DFT results

| Formula | Space group | Case | measured | Theory | Remark | Result |
|---|---|---|---|---|---|---|
| In₂SSe | P3̄m1 | - | - | PBE+D3(BJ) | - | mean distance to the nearest neighbour 2.598 Å; lattice constant a 3.957 Å; mean distance from the In site to its 4 nearest neighbours 2.647 Å |
| Cr₆N₂RhRu | P4/mmm | - | - | PBEsol | doubtful: it includes the strain energy of another functional's geometry | formation energy -0.29 eV/atom |
| m-HfO₂ | - | (001) plane strained biaxially by +1.5% | - | PET-OMat-S (machine-learned potential) | - | energy relative to the unstrained cell 6.287 meV/atom; mean in-plane stress, positive in tension 5.733 GPa |
| kutnohorite C₂CaMnO₆ | - | same cell size and shape as CaMgC₂O₆ | - | AM05+U | - | hole mass (harmonic mean over directions) 2.446 m_e; largest spin moment on one atom 4.615 μB |
| P₂S₅ | Fdd2 | - | P4S10 (P-1): formation enthalpy = -308.9 kJ/mol (298 K) | SevenNet-l3i5+D3(BJ) (machine-learned potential) | - | formation energy -0.19 eV/atom |
| Y2CuGa8 | P4/mmm | +1% uniaxial strain along [100], other dimensions held | - | r2SCAN | - | density of states within about 0.4 eV of the Fermi level 0.352 states/eV per atom; energy relative to the unstrained cell 0.712 meV/atom; uniaxial stress, positive in tension 1.228 GPa |
| Sb2SeTe2 | - | sheet, +1% biaxial strain in its plane | - | PET-MAD-S 1.6+D3(BJ) (machine-learned potential) | without LO-TO splitting | highest zone-center phonon frequency 190 cm-1 |
| ellisite (AsS₃Tl₃) | R3m | under 4 GPa pressure | - | PBE | - | calculated band gap 0.53 eV |
| Mg3CuO4 | Cm | - | - | MACE-MPA-0 (machine-learned potential) | - | shear modulus (Hill average) 35.36 GPa; Young's modulus (Hill average) 97.23 GPa; Poisson's ratio (Hill average) 0.375; longitudinal speed of sound in a polycrystal 6.917 km/s; transverse speed of sound in a polycrystal 3.096 km/s; elastic Debye temperature 463.7 K |
| Ni₃Pd₂RuSi₃ | Amm2 | (001) biaxial strain, ε∥ = +3%, ε⊥ = 0 | - | PBE | - | density of states within about 0.2 eV of the Fermi level 0.522 states/eV per atom |
| O₄SiTi | Cmmm | (010) plane strained biaxially by +1.6% | - | HSE06 | - | calculated smallest direct gap 2.597 eV |
| tetragonal perovskite BaO₃Ti | - | - | electron mass = 6.5 m_e | PBEsol | - | mean electron effective mass 0.63 m_e |
| BN | Fmm2 | (010) plane strained biaxially by -1.5% | unstrained BN (hexagonal, P63/mmc): band gap = 5.96 eV (indirect) | HSE06@PBE | - | calculated band gap 4.70 eV |
| NaBiTi2O6 | P4mm | - | - | PBE | doubtful | hole mass (harmonic mean over directions) 1.546 m_e |
| Mo₅N₆W | C2/m | - | - | PET-OMat-S (machine-learned potential) | - | bulk modulus 348 GPa |
| Ag₃Au | P6₃/mmc | - | - | SevenNet-l3i5 (machine-learned potential) | doubtful: it includes the strain energy of another functional's geometry | formation energy -0.01 eV/atom |
| InS | P6₃/mmc | - | - | PET-MAD-S 1.6+D3(BJ) (machine-learned potential) | - | lowest optical phonon at the zone centre (negative if imaginary) 22.42 cm⁻¹ |
| ClITl₂ | - | freestanding sheet, in-plane strain: +1.5%, biaxial | - | PBE | - | energy relative to the unstrained cell 1.806 meV/atom; mean in-plane stress, positive in tension 0.342 N/m |
| CoIn₂Li₄Zn | R3m | (101̄0) plane strained biaxially by -0.8% | - | PBEsol | - | calculated band gap 0.00 eV |
| zinc-blende AlP | F-43m | +0.75% uniaxial strain along [001] | - | LDA | - | volume 20.2 Å³/atom |
| C₂NbTi | R3̄m | - | - | LDA | - | density of states within about 0.2 eV of the Fermi level 0.321 states/eV per atom; mean Fermi velocity 6.088 10⁵ m/s |
| AlGaN₂ | P3m1 | (0001) plane strained biaxially by -1% | - | PET-OMat-S (machine-learned potential) | - | energy relative to the unstrained cell 3.050 meV/atom; mean in-plane stress, positive in tension -4.456 GPa |
| cinnabar (HgS) | - | - | a = 4.149, c = 9.495 Å (α, cinnabar) | r2SCAN | doubtful | lattice constant a 4.272 Å; mean distance from the S site to its 4 nearest neighbours 2.816 Å |
| Mo₄S₃Se₃Te₂ | Pm | - | - | PBE+D3(BJ) | - | lattice constant a 5.668 Å; lattice constant b 3.282 Å; lattice constant c 12.77 Å; density 6.797 g/cm³; mean distance to the nearest neighbour 2.485 Å; β of the conventional cell 90.65 ° |